## Cu4AlSi in Amm2, (001) face
r2SCAN results
surface energy: 1.08 J/m²

## Zn2NiO4 in P4122, temperature: 300
Boltzmann equation in r2SCAN+U results
mean lattice thermal conductivity at 300 K by the Boltzmann equation in r2SCAN+U: 14.43 W/(m K)
lattice thermal conductivity in its worst direction at 300 K by the Boltzmann equation in r2SCAN+U: 13.78 W/(m K)
ratio of the best direction's lattice thermal conductivity to the worst's at 300 K by the Boltzmann equation in r2SCAN+U: 1.14
mean width of the phonons, as a share of their frequency, in r2SCAN+U at 300 K: 1.4 %
share of the lattice thermal conductivity that is tunnelling between modes in r2SCAN+U at 300 K: 3 %

## Al2VS4 in R-3m
r2SCAN+rVV10 results
energy of formation: -1.26 eV per atom

## columbite-type magnesium metavanadate in Pbcn
r2SCAN+U results
net moment: 0.00 μB per atom